Simulation summary

Compound & Case & Functional & Mean Si–Ga distance over 4 neighbors of the defect Si atom in a 64-site cell with one k-point [Å] \\
\hline
gallium antimonide & silicon dopant on an antimony site adjacent to a vacancy on the antimony sublattice, charge state 0, C1 symmetry & PBEsol at r2SCAN's lattice & 2.426 \\